Computed values

Crystal  Space group  System  Functional  Remark  Result
Se vacancy with added H near the interface of amorphous Al$_2$O$_3$ on monolayer WSe$_2$  -  interface 1, 1.6 Å deep in the monolayer WSe$_2$  HSE06+D3(BJ)  one site in one model; includes a wider rearrangement of the stack; the passivant doesn't stay bonded at the defect; the defect moves or rebonds away from this site; its depth differs with its charge; not checked against measurements  binding energy (positive if bound) relative to interstitial H 0.4 Å into the amorphous Al2O3 (Fermi level at the VBM of monolayer WSe2) 0.10 eV; binding energy (positive if bound) relative to interstitial H 0.4 Å into the amorphous Al2O3 (Fermi level at mid-gap of monolayer WSe2) 0.10 eV
ordered Hf$_{0.5}$Zr$_{0.5}$O$_2$  Pc  C$_\text{O}$–Y$_\text{Zr}$, polar orthorhombic phase, Hf and Zr in alternate (001) planes, charge +2, spin 1/2, on the O site with 2 Hf and 2 Zr at a mean 2.19 Å, about C1 symmetry, nucleus: Zr with 6 O at 2.06 to 2.19 Å and 1 C at 2.34 Å, 2.34 Å from the atom with the most spin  PBEsol on HSE06 geometries  the isotropic part is numerically unsure by about 3 MHz; the isotropic part lacks core polarization  a$_{iso}$(⁹¹Zr) 1.17 MHz
substitutional Zn on an Hf site near the amorphous HfO$_2$/amorphous InGaZn$_4$O$_7$ interface  -  within a-HfO$_2$, 1.1 Å beyond interface 2, first shell of 6 O  r²SCAN  one site in one model; a metastable level in HSE06; involves a charge at which the stack's own anions bond to each other; the same calculation in HSE06 missed its lab check  (0/-1) charge transition level above the a-InGaZn$_4$O$_7$ VBM 0.39 eV
non-crystalline In-Ga oxide of metal composition In:Ga = 1:2  -  O atom (bonded to 1 In and 3 Ga; 2.86 Å from the defect) at an O vacancy holding two H (charge 0; as two H on metals; the missing O was bonded to 2 In and 1 Ga; nearest metals Ga at 1.9 Å, Ga at 2.7 Å, In at 2.9 Å, Ga at 3.2 Å and In at 3.3 Å)  HSE06 on r2SCAN geometries  such values missed their lab check; a learned potential made the glass  ¹⁷O QCC (C_Q) -2.08 MHz
near-interfacial oxygen vacancy in the Al$_2$O$_3$/Si(001) system  -  0.5 Å into the amorphous Al2O3 from interface 2, the lower (001) face of Si against Al2O3, total charge +1, reaction: H in the O vacancy → the vacancy + H on a nearby anion  r2SCAN + harmonic transition-state theory  one path at one site in one model; only H's modes are counted; no tunnelling; not checked against measurements  factor by which the forward reaction is faster with hydrogen than with deuterium at 125 °C 1.9; factor by which the forward reaction is faster with hydrogen than with deuterium at 400 °C 1.6
monoclinic (P21/c) Hf0.5Zr0.5O2 with uncompensated vacancies on 1.56% of the O sites  -  clamped to the polar phase's (111) plane at +2% biaxial strain, in its own lowest orientation, one quasi-random Hf16Zr16O63 cell  HSE06 on r2SCAN+rVV10 geometries  not checked against measurements  relative energy with respect to the ferroelectric Pca2_1 film -10.3 meV per formula unit
adsorbed SiH$_3$N(CH$_3$)$_2$ on NiSi(111) (mixed Ni/Si termination, CO precoverage 8.6 nm⁻²)  -  periodic surface cell of 1.16 square nanometres  r2SCAN+rVV10//rev-vdW-DF2  the same calculation in rev-vdW-DF2 missed its lab check on clean surfaces; the surface itself rearranges; an adsorbed state may be short-lived; it may split as it lands; it binds differently on the clean surface  coverage-induced change in adsorption energy from the clean surface (positive if weaker) 0.92 eV
reaction Ir(EtCp)(cod)(g) + 26/5 N2H4(g) → Ir(s) + 52/5 HCN(g) + 13/2 H2(g) + 23/5 CH4(g)  -  cod: 1,5-cyclooctadiene  optB88-vdW//rev-vdW-DF2  this method missed its lab check, putting depositions too far uphill  reaction energy from total electronic energies 7.04 eV; Gibbs reaction energy at 200 °C, all gases at 1 bar each -6.50 eV; Gibbs reaction energy at 300 °C, all gases at 1 bar each -8.79 eV; Gibbs reaction energy at 400 °C, all gases at 1 bar each -11.09 eV
Hf(NH2)F3* → Hf(NH)F3* + H* on Hf/N-terminated HfN(100)  -  -  r2SCAN+rVV10//rev-vdW-DF2  the same calculation in rev-vdW-DF2 missed its lab check; the barrier may be too low, as DFT didn't follow the whole path  activation energy (E$_a$) relative to the adsorbed reactant state 0.93 eV
quartz (silicon dioxide)  P3$_2$21  As$_\text{Si}$–Zr$_\text{Si}$, total magnetization (μB): 0 for q = +1, 1 for q = 0  DD-r2SCAN  one charge is never the lowest (negative U)  (+1/0) thermodynamic transition level above the valence band edge 6.14 eV; (+1/0) thermodynamic transition level below the conduction band edge 4.44 eV
H$_2$O(ads) → OH(ads) + H(ads) on Me-amd-precovered (3.1 nm⁻²) Ru(0001)  -  1.59 nm² cell, Me-amd: N,N'-dimethylacetamidinate  harmonic transition-state theory on rev-vdW-DF2  this method missed its lab check on clean surfaces' barriers; any barrier to entering the layer is left out  base-10 logarithm of the reaction probability per incident gas molecule at 300 °C, if not blocked by the layer -2.1
glassy Ga$_2$O$_3$  -  O atom (bonded to 4 Ga at 1.96 to 2.06 Å), quenched, defect-free, sample ID 6  LAK on r2SCAN geometries  such values missed their lab check; a learned potential made the glass  ¹⁷O QCC (C_Q) -1.77 MHz
non-crystalline Al$_2$O$_3$ layer over a non-crystalline SiO$_2$ underlayer  -  O atom (bonded to 3 Al at 1.78 to 1.80 Å; 2.3 Å from the defect's centre; 2.8 Å into the amorphous Al2O3 from the interface) at an O vacancy (charge +1; spin moment 1 μB; 2.6 Å into the amorphous Al2O3 from the interface) in a stack  HSE06 ΔSCF  atoms' shifts narrowly missed their lab check; one small model of the interface; the mean of any spin-split line; not converged with the cell's size  O 1s binding energy shift relative to the average inside the defect-free amorphous Al$_2$O$_3$ 1.32 eV
Ru(0001)/a-SiO$_2$/Ru(0001) stack with 1.1 extra O atoms per nm²  -  O vacancy (3.8 Å into the amorphous SiO2 from the electrode's outer plane; nearest its centre are Si at 1.2 Å, Si at 1.4 Å and O at 2.1 Å) in a stack  PBEsol on r2SCAN geometries  atoms' shifts narrowly missed their lab check; one small model of the interface  initial-state O 1s BE shift due to the defect for the atom with the higher of 2 distinct values 3.9 Å from its center -0.02 eV; defect-induced Si 2p core-level binding-energy shift without final-state effects, for an individual atom 4.0 Å from the defect centre 0.10 eV; defect-induced Si 2p core-level binding-energy shift without final-state effects, for an individual atom 4.1 Å from the defect centre -0.02 eV; defect-induced Si 2p core-level binding-energy shift without final-state effects, for an individual atom 4.2 Å from the defect centre -0.02 eV
cubic trinickel silicide  Pm-3m  bismuth diffusion by exchange with a vacancy, starting from Bi_Ni + V_Ni, lowest-energy pair with Bi moved to the Si site  optB86b-vdW on r2SCAN geometries  the same calculation in r2SCAN missed its lab check; an upper bound  activation energy for diffusion with a frozen-in vacancy concentration 0.51 eV
hexagonal lanthanum(III) oxide  P-3m1  Si$_\text{La}$–O$_\text{i}$, spin-1/2 center with charge 0 and roughly C1 symmetry  DD-PBE0 on HSE06 geometries  this charge is never the stable one  total spin population on the La atoms 0.00 electrons; total spin population on the O atoms 1.00 electrons; total spin population on the Si atoms 0.00 electrons